Simulation summary

We ran PBEsol on HSE06 geometries on a C dangling bond (backed by three Si) (charge -1; 0.7 Å into the 4H-SiC from the interface; nearest its centre are C at 0.0 Å, Si at 1.8 Å and Si at 1.8 Å) in a stack of nitrided SiO2 on 4H-SiC(11-20) (remark: atoms' shifts narrowly missed their lab check; one small model of the interface) and found that its defect-induced C 1s BE shift without final-state effects (one atom 3.0 Å from the defect center, higher signed value of the 2 site types there) is -0.56 eV, its change in initial-state C 1s binding energy caused by the defect at one atom 3.1 Å from its centre is -0.56 eV, its change in initial-state N 1s binding energy caused by the defect at one atom 3.1 Å from its centre is -0.59 eV, its change in initial-state Si 2p binding energy caused by the defect at one atom 3.2 Å from its centre is -0.56 eV, its defect-induced O 1s BE shift without final-state effects (mean of 2 atoms 3.3 Å from the defect center) is -0.65 eV and its change in initial-state O 1s binding energy caused by the defect at one atom 3.5 Å from its centre is -0.56 eV.